Task: estimate the GFN1-xTB (tight binding) result for BeCu2BrCl3 (space group Cm) (-2.4% biaxial strain in the (010) plane).
Answer: strain energy Es 3.961 meV/atom and mean in-plane stress σ∥ (positive = tensile) -1.164 GPa

Task: estimate the DFT (LDA) result for Ca2Al2Se5 (space group P-3m1) (+1.5% biaxial strain in the (0001) plane).
Answer: strain energy Es 3.290 meV/atom and mean in-plane stress σ∥ (positive = tensile) 1.382 GPa

Q: What does DFT-r2SCAN give for In5P2As2Sb (space group Cm) (+0.8% uniaxial strain along [100])?
A: The strain energy Es is 0.522 meV/atom and the longitudinal stress in uniaxial tension (+) or compression (−) is 0.732 GPa.

Q: What does DFT-r2SCAN give for B2NP (space group P3m1) (+1% biaxial strain in the (10-10) plane)?
A: The strain energy Es is 3.033 meV/atom and the mean in-plane stress σ∥ (positive = tensile) is 5.743 GPa.

Task: estimate the PET-MAD-S 1.6 (machine-learned potential) result for BaGeAs2O8 (space group C2/m) (-3% biaxial strain in the (001) plane, other dimensions held).
Answer: strain energy Es 18.55 meV/atom and mean in-plane stress σ∥ (positive = tensile) -7.497 GPa

Task: estimate the DFT-PBEsol result for InAl3PSb3 (space group R3m) (-2% uniaxial strain along [11-20]).
Answer: strain energy Es 2.885 meV/atom and longitudinal stress in uniaxial tension (+) or compression (−) -1.655 GPa

Task: estimate the MACE-MPA-0 (machine-learned potential) result for Ti5Pd (space group Cmmm) (+2% uniaxial strain along [100]).
Answer: strain energy Es 1.641 meV/atom and longitudinal stress in uniaxial tension (+) or compression (−) 1.635 GPa

Q: What does DFT-r2SCAN give for Be6S5O (space group P31m) (+1.6% biaxial strain in the (0001) plane, other dimensions held)?
A: The strain energy Es is 5.621 meV/atom and the mean in-plane stress σ∥ (positive = tensile) is 4.193 GPa.

Task: estimate the rVV10 result for alpha-Bi2SeO5 (space group Aem2) (+0.8% uniaxial strain along [001]).
Answer: strain energy Es 0.300 meV/atom and longitudinal stress in uniaxial tension (+) or compression (−) 0.730 GPa

Q: What does Tersoff (force field) give for SC16 GaAs (space group Pa-3) (+2% uniaxial strain along [001])?
A: The strain energy Es is 2.804 meV/atom and the longitudinal stress in uniaxial tension (+) or compression (−) is 2.201 GPa.

Task: estimate the DFT-r2SCAN result for AuAlS2 (space group P2/c) (+0.75% uniaxial strain along [001]).
Answer: strain energy Es 0.397 meV/atom and longitudinal stress in uniaxial tension (+) or compression (−) 0.893 GPa

Task: estimate the DFT-PBEsol result for Ga2Se2Te (space group I4_1md) (+1% uniaxial strain along [001], other dimensions held).
Answer: strain energy Es 0.346 meV/atom and longitudinal stress in uniaxial tension (+) or compression (−) 0.390 GPa

Task: estimate the rMS-RPBEl result for BeO2 (space group Pa-3) (+2% biaxial strain in the (001) plane).
Answer: strain energy Es 4.647 meV/atom and mean in-plane stress σ∥ (positive = tensile) 5.829 GPa

Q: What does SevenNet-0 (machine-learned potential) give for Sr2MnO3 (space group Immm) (+1% uniaxial strain along [010], other dimensions held)?
A: The strain energy Es is 0.738 meV/atom and the longitudinal stress in uniaxial tension (+) or compression (−) is 1.480 GPa.

Task: estimate the DFT (LDA) result for LiAuH2 (space group R-3m) (-3% uniaxial strain along [11-20], other dimensions held).
Answer: strain energy Es 2.558 meV/atom and longitudinal stress in uniaxial tension (+) or compression (−) -2.505 GPa

Task: estimate the rev-vdW-DF2 result for 4H-SnS2 (space group P6_3mc) (+1.5% biaxial strain in the (0001) plane).
Answer: strain energy Es 4.227 meV/atom and mean in-plane stress σ∥ (positive = tensile) 2.015 GPa